As4Te3 (space group R-3m); HSE06+D3(BJ) (remark: doubtful); density of states within about 0.4 eV of the Fermi level: 0.187 states/eV per atom
Se3Ti2 (space group R-3); r2SCAN-L; density of states within about 0.4 eV of the Fermi level: 0.719 states/eV per atom
Co2La3Sn7 (space group P2/m), neutral oxygen in an interstitial position, 24-site supercell; DFT (r2SCAN); density of states within about 0.4 eV of the Fermi level: 0.561 states/eV per atom
CGe3Si3Sn (space group Pmm2), neutral germanium-site vacancy (next to 2 Si and 2 Sn), 32-site supercell; HISS; density of states within about 0.4 eV of the Fermi level: 0.123 states/eV per atom
CoTi2 (space group Fd-3m), titanium-site niobium (6-fold site), 1 in every 16 substituted; OFR2; density of states within about 0.4 eV of the Fermi level: 1.151 states/eV per atom
GeSi3Te4Ti2Zr2 (space group Fmm2); HISS (remark: doubtful: it relaxed to a cell whose proportions differ from the given one's by over 8%); density of states within about 0.4 eV of the Fermi level: 0.196 states/eV per atom; energy of mixing from ZrTiGe2Te2 and ZrTiSi2Te2 in the P4mm structure: -0.452 meV/atom
Nb2Ni2GeSi (space group P4mm), Ta substituting for Nb (next to 4 Ge, 4 Nb, 4 Ni and 1 Si), 1 in 8; WC; density of states within about 0.4 eV of the Fermi level: 0.701 states/eV per atom
Cu3MoO12W3Y (space group R-3); DFT (r2SCAN); density of states within about 0.4 eV of the Fermi level: 0.288 states/eV per atom; energy of mixing from YW4Cu3O12 and YMo4Cu3O12 in the Im-3 structure: -42.61 meV/atom
NbV4Zr (space group F-43m), vanadium-site molybdenum, 1 in every 16 substituted; DFT (r2SCAN); density of states within about 0.4 eV of the Fermi level: 1.463 states/eV per atom
LiBa2RuO6 (space group Fm-3m), Sr substituting for Ba, 1 in 8; DFT (LDA); density of states within about 0.4 eV of the Fermi level: 0.534 states/eV per atom; net spin moment of the cell: 0.000 μB; largest spin moment on one atom: 0.000 μB
C6Nb4TaTi (space group P1), neutral niobium-site vacancy (site 4 of 4), 36-site supercell; DFT (LDA); density of states within about 0.4 eV of the Fermi level: 0.309 states/eV per atom
AlHfPd5 (space group P4/mmm), palladium-site platinum (12-fold site), 1 in every 20 substituted; DFT (r2SCAN); density of states within about 0.4 eV of the Fermi level: 0.191 states/eV per atom